{"formula": "amorphous Si₂N₂O substrate exposing 1.7 NH₂, 3.4 OH and 3.4 NH sites per square nanometer", "case": "reaction O-H* + Si3H8 → O-SiH(SiH3)2* + H2, simulation cell cross-section 1.18 nm²", "xc": "optB88-vdW//r2SCAN+rVV10", "remark": "not checked against measurements; its edge-sharing tetrahedra may be unusually reactive; one patch of a glass that a learned potential made; the slab has a lower form", "final-state energy with products adsorbed, relative to reactants at infinite separation [eV]": -1.18, "ΔE_rxn (separated reactants → separated products) [eV]": -1.21}
{"formula": "reaction Sc(cyclo[C(CH2)CHCHCHCH])* → Sc* + cyclo[C(CH2)CHCHCHCH]* on Al/Sc-terminated Al3Sc(111) precovered with 12.1 N per nm²", "case": "cell cross-section 1.16 nm^2", "xc": "rev-vdW-DF2", "remark": "this method puts whole depositions too far uphill; the surface itself rearranges; the layer rearranges into a lower form than its reference; the layer rearranges into a higher form than its reference, and a lower one may exist; the layer has a lower arrangement that the search missed; may include a further rebuilding of the surface", "reaction energy relative to isolated adsorbed species, without coadsorbate interactions [eV]": -0.08}
{"formula": "α-cristobalite SiO₂(101) with 4.9 single Si-OH groups per nm²", "case": "reaction O-Sn(NMe2)3* → O-SnH(NMe2)2* + MeN=CH2 (β-hydride elimination; following O-H* + Sn(NMe2)4 → O-Sn(NMe2)3* + HNMe2; the grafted Sn is bonded to one O of the surface), periodic surface cell, 1.63 nm²", "xc": "HSE06-D3(BJ)//r2SCAN+rVV10", "remark": "not checked against measurements; other bonds change too", "reaction energy including product desorption [eV]": 1.47, "ΔE_r to the adsorbed product state, prior to desorption [eV]": 0.60, "energy of desorption of the gaseous product [eV]": 0.88}
{"formula": "decomposition of surface-bound CH₂CHCHCCH₂ to surface-bound CH₂CCHCCH₂ and hydrogen adatom on Mo(111)", "xc": "rev-vdW-DF2", "remark": "not checked against measurements", "reaction energy relative to isolated adsorbed species, without coadsorbate interactions [eV]": -0.22}
{"formula": "the reaction H2O* → OH* + H* on Si-terminated CoSi2(111) precovered with 5.4 SiCl per nm²", "case": "1.12 nm² cell", "xc": "RPBE//rev-vdW-DF2", "remark": "not checked against measurements", "reaction energy relative to isolated adsorbed species, without coadsorbate interactions [eV]": -0.41}
{"formula": "amorphous Si₃N₄ surface with 4.3 NH₂ nm⁻² and 4.3 NH nm⁻²", "case": "reaction N-H* + WOCl4 → N-WOCl3* + HCl, simulation cell cross-section 1.16 nm²", "xc": "optB88-vdW//r2SCAN+rVV10", "remark": "not checked against measurements; its edge-sharing tetrahedra may be unusually reactive; one patch of a glass that a learned potential made; the slab has a lower form", "final-state energy with products adsorbed, relative to reactants at infinite separation [eV]": -0.79, "ΔE_rxn (separated reactants → separated products) [eV]": -0.47, "ΔE_r for non-interacting reactants going to non-interacting products, with the surface annealed [eV]": -0.61, "energy required to desorb the gaseous product [eV]": 0.32}
{"formula": "reaction Cu(Me-amd)* → Cu* + Me-amd* on Al-terminated θ-CuAl2(001)", "case": "Me-amd: N,N'-dimethylacetamidinate", "xc": "r2SCAN+rVV10//rev-vdW-DF2", "remark": "this method puts whole depositions too far uphill; the surface itself rearranges", "reaction energy relative to isolated adsorbed species, without coadsorbate interactions [eV]": -0.39}
{"formula": "bare Ru(0001)", "case": "reaction HfCp(NMe2)3 → Hf(C5H5)(NMe2)2* + NMe2* (HfCp(NMe2)3 = (cyclopentadienyl)tris(dimethylamido)hafnium) at a full inhibitor layer of ethanol (bound by EtOH → C2H5O* + ½ H2; 5.7 per nm²), less one molecule per cell,, 1.57 nm² cell", "xc": "rev-vdW-DF2//r2SCAN+rVV10", "remark": "not checked against measurements; a product has no bond to the surface, and might desorb; the inhibitors move aside, over an unknown barrier", "final-state energy with products adsorbed, relative to reactants at infinite separation [eV]": -0.83}
{"formula": "otherwise H-terminated Si(001)-(2×1) with rebonded SB steps", "case": "reaction SiH2(g) → SiH2* (addition to dangling bonds; the Si atom bridges the two sites) at the two atoms of the upper terrace's last dimer (bare Si and bare Si), periodic surface cell, 4.73 nm²", "xc": "HSE06-D3(BJ)//r2SCAN+rVV10 with a CCSD(T) cluster correction", "remark": "not checked against measurements; a structure isn't fully relaxed", "E(product) − E(separated reactants) [eV]": -3.44}
{"formula": "Al₂O₃ in non-crystalline form", "case": "reaction Al-O + CH3OH → Al-OCH3 + H-O of one molecule with one Al-O bond, attack on the Al of an AlO5 unit at one 2.08 Å bond chosen for a low saddle point, leaving O shared by 3 Al at 88° and 125° to that bond", "xc": "PBE0-D3(BJ) on r2SCAN+rVV10 geometries", "remark": "the same calculation in r2SCAN+rVV10 missed its lab check on reaction energies; a learned potential made the glass; other bonds change too; the search is unsure in glasses with a metal; the attacked bond doesn't fully break", "reaction energy relative to the gas-phase molecule and the pristine glass (negative = exothermic) [eV]": 0.52}
{"formula": "dissociation step *CHCO → *CH + *CO on the (211) facet of Rh", "xc": "rev-vdW-DF2", "remark": "not checked against measurements", "reaction energy relative to isolated adsorbed species, without coadsorbate interactions [eV]": -0.80}
{"formula": "reaction RuCl₂(CO)₃* + AlCl₂* → RuCl(CO)₃* + AlCl₃* on the Al-terminated RuAl(100) surface", "xc": "r2SCAN+rVV10//rev-vdW-DF2", "remark": "this method puts whole depositions too far uphill", "reaction energy relative to isolated adsorbed species, without coadsorbate interactions [eV]": -1.35}
{"formula": "bare (110) face of tungsten", "case": "reaction [S]* + Hf(OiPr)4 → OiPr* + [S]Hf(OiPr)3* (Hf(OiPr)4 = tetraisopropoxohafnium) at a full inhibitor layer of butanethiol (bound by BuSH → C4H9* + S* + ½ H2; 2.7 per nm²), simulation cell cross-section 1.48 nm²", "xc": "optB88-vdW//r2SCAN+rVV10", "remark": "not checked against measurements", "final-state energy with products adsorbed, relative to reactants at infinite separation [eV]": -0.56, "ΔE_rxn (separated reactants → separated products) [eV]": 3.96}
{"formula": "(110) ZnF₂ surface", "case": "ligand transfer F* + HCl → Cl* + HF, which hands Cl to a top Zn atom (originally bonded to 5 F), 1.65 nm^2 surface supercell", "xc": "RPBE//r2SCAN+rVV10", "remark": "not checked against measurements", "ΔE_rxn (separated reactants → separated products) [eV]": 0.05, "ΔE_rxn (separated reactants → adsorbed products, before desorption) [eV]": -0.26, "ΔE_des of the gaseous product [eV]": 0.31, "reaction energy with the surface in its lowest-energy configuration found, separated reactants to separated products [eV]": -0.08}
{"formula": "H atom transfer from adsorbed MoH₂ to the Si-terminated (112) surface of tetragonal MoSi₂, leaving MoH*", "xc": "rev-vdW-DF2", "remark": "this method puts whole depositions too far uphill", "reaction energy relative to isolated adsorbed species, without coadsorbate interactions [eV]": -0.07}
{"formula": "amorphous WO₃ with 4.1 OH/nm² (model of the native oxide on W)", "case": "reaction O-H* + MoO2Cl2 → O-MoO2Cl* + HCl, simulation cell cross-section 1.46 nm²", "xc": "r2SCAN+rVV10", "remark": "not checked against measurements; one patch of a glass that a learned potential made", "ΔE_r for non-interacting reactants going to non-interacting products, with the surface annealed [eV]": -0.16}
{"formula": "amorphous TiO2 with 4.1 OH per nm²", "case": "reaction O-H* + Hf(OtBu)4 → O-Hf(OtBu)3* + tBuOH (Hf(OtBu)4 = tetrakis(tert-butoxo)hafnium), 1.46 nm² cell", "xc": "optB88-vdW//r2SCAN+rVV10", "remark": "not checked against measurements; one patch of a glass that a learned potential made; the path is probably at a poor site", "final-state energy with products adsorbed, relative to reactants at infinite separation [eV]": -2.22, "ΔE_rxn (separated reactants → separated products) [eV]": -1.33, "ΔE_r for non-interacting reactants going to non-interacting products, with the surface annealed [eV]": -1.44, "energy required to desorb the gaseous product [eV]": 0.89}
{"formula": "MgSiO₃ in non-crystalline form", "case": "reaction Si-O + HF → Si-F + H-O of one molecule with one Si-O bond, breaking one 1.62 Å bond picked to give a low-energy product, where the target Si has 4 bonds to O and the outgoing O has 1 to Si and 2 to Mg, the breaking one meeting the others at 91° and 170°", "xc": "rev-vdW-DF2 on r2SCAN+rVV10 geometries", "remark": "the same calculation in r2SCAN+rVV10 missed its lab check on reaction energies; a learned potential made the glass; other bonds change too; the search is unsure in glasses with a metal; the molecule splits at another bond first", "reaction energy relative to the gas-phase molecule and the pristine glass (negative = exothermic) [eV]": -1.20}
{"formula": "pristine (100) surface of TiN", "case": "reaction IMe → C5H7N2* + H* (by C-H scission, on the surface's metal atoms; IMe = 1,3-dimethylimidazol-2-ylidene), simulation cell cross-section 1.16 nm²", "xc": "rev-vdW-DF2//r2SCAN+rVV10", "remark": "not checked against measurements", "final-state energy with products adsorbed, relative to reactants at infinite separation [eV]": -1.03}
{"formula": "Si₀.₅Ge₀.₅(100)-(2×1):Cl (one Cl per dimer atom)", "case": "etch step (*Ge)2SiCl2 + HCl(g) → (*Ge)SiCl3 + *GeH (HCl breaking the Si-Ge back bond; once the site has reacted with 1 Cl2), reacting Si: initial d(Si-Cl) = 2.03, 2.09 Å, d(Si-Ge) = 2.37, 2.43 Å, 2.37 Å bond broken, 1.22 nm² supercell", "xc": "rev-vdW-DF2//r2SCAN+rVV10", "remark": "not checked against measurements; includes the strain of a crowded layer; one random arrangement of the alloy; other bonds change too", "energy change on forming the product from the separated reactants [eV]": -0.04}
{"formula": "the reaction SiH3SiH2* → SiH3* + SiH2* on Si/Ti-terminated C54-TiSi2(131) (axes a < b < c)", "xc": "rev-vdW-DF2", "remark": "not checked against measurements; an adsorbate has partly split", "reaction energy relative to isolated adsorbed species, without coadsorbate interactions [eV]": -0.71}
{"formula": "NH₃(a) → NH₂(a) + H(a) on IrAl(110)-Al/Ir", "xc": "rev-vdW-DF2", "remark": "not checked against measurements", "reaction energy relative to isolated adsorbed species, without coadsorbate interactions [eV]": -0.21}
{"formula": "the reaction CHNH* → HCN* + H* on Al/Rh-terminated RhAl(110)", "xc": "optB88-vdW//rev-vdW-DF2", "remark": "not checked against measurements", "reaction energy relative to isolated adsorbed species, without coadsorbate interactions [eV]": 0.18}
{"formula": "CH₃N(CH₃)CHC(CH₃)O(ads) → CH₃N(CH)CH₃(ads) + CH₃CO(ads) on δ-Ni₂Si(100) with Ni termination, axes b < a < c", "xc": "r2SCAN+rVV10//rev-vdW-DF2", "remark": "not checked against measurements", "reaction energy relative to isolated adsorbed species, without coadsorbate interactions [eV]": 0.64}
{"formula": "SiH₂Cl(a) → SiH₂(a) + Cl(a) on CoSi(100)-Co/Si", "xc": "optB88-vdW//rev-vdW-DF2", "remark": "not checked against measurements", "reaction energy relative to isolated adsorbed species, without coadsorbate interactions [eV]": 0.16}
{"formula": "a-C:H with 36 at.% H (modeled as C₉₆H₅₄)", "case": "reaction C=C + HF → C(F)-CH of one molecule with one C=C bond, at one 1.35 Å bond picked for a low transition state, with the attacked C bonded to 3 C, and the double bond's other C to 3 C at angles of 109° and 115° to the bond", "xc": "r2SCAN+rVV10", "remark": "this method missed its lab check on reaction energies; the glass is a bond-switching model", "reaction energy relative to the gas-phase molecule and the pristine glass (negative = exothermic) [eV]": -0.08}
{"formula": "reaction hfac* → CHC(CF3)O* + CF3CO* on Ir(211)", "case": "hfac: hexafluoroacetylacetonate", "xc": "optB88-vdW//rev-vdW-DF2", "remark": "not checked against measurements", "reaction energy relative to isolated adsorbed species, without coadsorbate interactions [eV]": -0.47}
{"formula": "elementary step acac* + H₂O* -> Hacac* + OH* on the Ni(111) surface", "case": "Hacac: acetylacetone (enol), acac: acetylacetonate", "xc": "r2SCAN+rVV10//rev-vdW-DF2", "remark": "not checked against measurements", "reaction energy relative to isolated adsorbed species, without coadsorbate interactions [eV]": -0.03}
{"formula": "CH₃N(CH₃)CCH* fragmentation step giving N(CH₃)₂* + CHC* on a NiAl(110) slab with an Al/Ni mixed termination", "xc": "r2SCAN+rVV10//rev-vdW-DF2", "remark": "not checked against measurements", "reaction energy relative to isolated adsorbed species, without coadsorbate interactions [eV]": 0.24}
{"formula": "a-HfO₂ with an OH site density of 6.7 sites/nm²", "case": "reaction MeSO3H → O3SMe* + H* (by O-H scission; MeSO3H = methanesulfonic acid), simulation cell cross-section 1.19 nm²", "xc": "rev-vdW-DF2//r2SCAN+rVV10", "remark": "not checked against measurements; one patch of a glass that a learned potential made", "final-state energy with products adsorbed, relative to reactants at infinite separation [eV]": -1.83}